Simulation summary

Within HSE06, RbNaPb2As2 (space group P3m1) is found to have a calculated band gap of 0.51 eV.
The (100) surface plane of LaRu2SiAs (space group I4mm) (slab thickness = 8.4 Å) was studied in PBEsol+DMFT, where its calculated band gap equals 0.00 eV.
Cs3BAs2 (space group C2/c) was studied in HSE06, where its calculated band gap equals 2.19 eV. When Cs3BAs2 (monoclinic) is measured, the band gap is 1.8 eV (single crystal).
Within PBEsol+DMFT, LaMo2Si2C (space group P4/mmm) is found to have a calculated band gap of 0.00 eV.
Hg4Zn3Cd3S6Te4 (space group Cm) was studied in SCAN0 (remark: doubtful), where its calculated band gap equals 0.43 eV.
The (110) surface plane of Cr5Al (space group P4/mmm) (slab thickness = 4.1 Å) was studied in r2SCAN (remark: doubtful), where its calculated band gap equals 0.00 eV.
Within HISS, the (100) surface plane of BaAu4As2 (space group C2/m) (slab thickness = 12.0 Å) is found to have a calculated band gap of 0.00 eV.
Within WC, the (010) surface plane of BaAg5Ga2 (space group Immm) (slab thickness = 11.3 Å) is found to have a calculated band gap of 0.00 eV.